Mn3FePdNi3 [P4mm] / PBEsol+DMFT / largest lasting magnetic moment of any d shell in the paramagnetic regime: 3.667 Bohr magnetons / maximum short-time (τ = 0) d-shell moment: 3.795 Bohr magnetons